First-principles data

orthorhombic BaCaZr$_{2}$O$_{6}$ (No. 25); DFT (PBE) (remark: doubtful); hole effective mass m$_{h}$* harmonically averaged over directions: 1.882 mₑ
trigonal Cu$_{2}$ClI (No. 156); DFT (PBEsol); hole effective mass m$_{h}$* harmonically averaged over directions: 0.437 mₑ